First-principles data

MgCrVP$_2$O$_8$F$_2$ (P$\bar{1}$) by r2SCAN+U => elastic shear modulus 61 GPa, Young's modulus 154 GPa